## B1 strontium telluride, uniaxial strain ∥ [111]: -1%
GGA-PBEsol results
energy relative to the unstrained structure: 0.531 meV per atom
σ (uniaxial, tension positive): -0.380 GPa

## tausonite (strontium titanate), +1.5% equibiaxial strain in (001), other strain components zero
PET-OMAD-S (machine-learned potential) results
energy relative to the unstrained structure: 6.690 meV per atom
avg. in-plane stress (+ = tension): 5.857 GPa

## zinc-blende AlP (F-43m), +2.4% biaxial strain in the (110) plane
LDA results
energy relative to the unstrained structure: 12.64 meV per atom
avg. in-plane stress (+ = tension): 4.176 GPa

## Ge5Si9 (R3m), +1.5% biaxial strain in the (10-10) plane
GGA-PBE results
energy relative to the unstrained structure: 5.258 meV per atom
avg. in-plane stress (+ = tension): 2.551 GPa